Within rMS-RPBEl, TiTa2Ge2 (P4/mbm) (+6.75% [001]/[100] shear strain) is found to have a density of states within about 0.2 eV of the Fermi energy of 0.332 states/eV per atom.
Within r²SCAN+D3(BJ), In4AlN3As2 (Cm) is found to have a density of states within about 0.2 eV of the Fermi energy of 0.064 states/eV per atom.
Y3CuO (P4/mbm) was studied in LAK, where its density of states within about 0.2 eV of the Fermi energy equals 0.698 states/eV per atom.
Ru2NiAl3 (P4/mmm) was studied in WC, where its density of states within about 0.2 eV of the Fermi energy equals 0.566 states/eV per atom.
Within optPBE-vdW, W2Ru3Ni (Cm) (+1.2% equibiaxial strain in (100)) is found to have a density of states within about 0.2 eV of the Fermi energy of 1.131 states/eV per atom, a total energy per atom referenced to zero strain of 4.983 meV atom⁻¹ and a ⟨σ∥⟩ (tension positive) of 4.735 GPa.
ZrTi5Ga2O2 (Amm2) was studied in HSE06, where its density of states within about 0.2 eV of the Fermi energy equals 0.439 states/eV per atom.
Within PBEsol+SOC, Pd4CuIn (F-43m) is found to have a density of states within about 0.2 eV of the Fermi energy of 0.613 states/eV per atom.
Within HISS, Hf2ReS3Se3 (Cm) (+1% biaxial strain in the (001) plane) is found to have a density of states within about 0.2 eV of the Fermi energy of 0.101 states/eV per atom.
V4Mn (I4/m) was studied in r²SCAN, where its density of states within about 0.2 eV of the Fermi energy equals 1.046 states/eV per atom.
BaPbAs (P21/m) was studied in PBEsol (remark: doubtful: it relaxed to a cell whose proportions differ from the given one's by over 8%), where its density of states within about 0.2 eV of the Fermi energy equals 0.627 states/eV per atom.
Ta5Mn4Ni (P4/mmm) (+1% biaxial strain in the (001) plane) was studied in optB86b-vdW, where its density of states within about 0.2 eV of the Fermi energy equals 0.621 states/eV per atom.
Within PBEsol, FeCoNi2 (Pmm2) is found to have a density of states within about 0.2 eV of the Fermi energy of 0.732 states/eV per atom, a spin polarization near the Fermi level of -56.05 % and a largest local magnetic moment (spin contribution) of 2.730 μB.
Within rev-vdW-DF2, WSb4 (C2/c) is found to have a density of states within about 0.2 eV of the Fermi energy of 0.406 states/eV per atom.
Within mBEEF, Heusler FeCo2Ge (Fm-3m) (+1% equibiaxial strain in (001)) is found to have a density of states within about 0.2 eV of the Fermi energy of 0.168 states/eV per atom, a Fermi velocity averaged over the Fermi surface of 9.065 10⁵ m/s, a spin polarization near the Fermi level of 81.34 %, a largest local magnetic moment (spin contribution) of 3.085 μB, a total energy per atom referenced to zero strain of 1.553 meV atom⁻¹ and a ⟨σ∥⟩ (tension positive) of 2.502 GPa.
Within PBEsol, Cu3Ag (P63/mmc) is found to have a density of states within about 0.2 eV of the Fermi energy of 0.325 states/eV per atom.
Mn3FeB3C (Pm) was studied in PBEsol, where its density of states within about 0.2 eV of the Fermi energy equals 0.522 states/eV per atom, its spin polarization near the Fermi level equals -37.38 % and its largest local magnetic moment (spin contribution) equals 1.638 μB.